According to DFT (r2SCAN), Bi$_2$FLuO$_4$ (C2/m) has a formation energy per atom of -2.3 eV per atom. At the DFT (PBEsol) level, Ca$_2$IrLa$_2$Ru$_3$Sn$_4$ (Fmm2) shows a K$_0$ of 73 GPa. According to DD-r2SCANH, delafossite LaCuO2 (R-3m) (-2.4% biaxial strain in the (0001) plane) has a computed electronic band gap of 4.7 eV. At the DFT (r2SCAN) level, BaF$_5$Lu (P4/mmm) shows a computed electronic band gap of 7.3 eV. At the HSE03 level, Hf$_2$S$_2$Se$_4$Ti (P$\bar{1}$) (remark: doubtful) shows an electron effective mass of 0.56 m_e. According to SevenNet-l3i5+D3(BJ) (machine-learned potential), F$_6$InSb (C2/m) (+1.5% shear deformation between [100] and [010]) has a shearing stress of -0.069 GPa. According to PET-OMAD-S (machine-learned potential), GaAlB2N4 (Pm) (remark: without LO-TO splitting) has a highest optical phonon frequency at Γ of 1005 cm-1. According to DFT (LDA), Al$_3$AsInN$_3$ (P3m1) has a density of states within about 0.2 eV of the Fermi energy of 0.114 states/eV per atom. At the MACE-MPA-0 (machine-learned potential) level, C$_4$Hf$_3$Nb (Cmmm) shows a K$_0$ of 295 GPa. At the vdW-DF-C09 level, LaZr2Ga2 (Fmmm) shows a density of states within about 0.4 eV of the Fermi energy of 1.115 states/eV per atom. According to DFT (r2SCAN), AsMo$_3$P$_2$ (P$\bar{6}$2c) has an average volume per atom of 15 A^3/atom. At the DFT (LDA) level, MgHf3C (Pm-3m) (on the lattice of MgTi3C) shows a computed electronic band gap of 0.0 eV. According to DFT (LDA), Pt$_3$Ru (P4/mmm) has a density of states within about 0.2 eV of the Fermi energy of 1.259 states/eV per atom and a ⟨v$_F$⟩ of 3.759 10⁵ m/s. At the DFT (r2SCAN) level, HgO$_8$W$_2$Zn$_3$ (P1) shows a static k value of 19. According to r2SCAN+D3(BJ), GeSbSe$_3$ (R$\bar{3}$) (+1% [1$\bar{1}$00] uniaxial strain, lateral dimensions fixed) has an energy difference ΔE with respect to the unstrained lattice of 0.655 meV atom⁻¹ and a longitudinal stress in uniaxial tension (+) or compression (−) of 0.777 GPa. At the HSE06+D3 level, F$_4$Ir$_4$S$_3$Se (R3m) shows an average volume per atom of 16 A^3/atom.